Computed values

Q: What does r²SCAN+rVV10 give for a single Mg adatom on monolayer MoSe2?
A: The nearest-neighbour distance to Se at the preferred adsorption site is 2.87 Å, the adatom z coordinate at its ground-state site, with the clean surface's topmost atom at z = 0 is 2.16 Å, the Bader partial charge at the energetically preferred site is 0.73 e and the absolute value of the Hirshfeld-projected spin moment on the adatom, most stable site is 0.00 μ_B.

Q: What does r²SCAN+rVV10 give for a single S adatom on monolayer WSe2?
A: The d_TS(ad–Se), shortest, lowest-barrier hop is 2.70 Å, the adatom height at the transition state of the easiest hop, relative to the clean surface's outermost atom is 2.42 Å, the Bader charge at the transition state of the lowest-barrier hop is -0.21 e and the Hirshfeld spin moment (absolute value) of the diffusing adatom at the top of the lowest hopping barrier is 1.52 μ_B.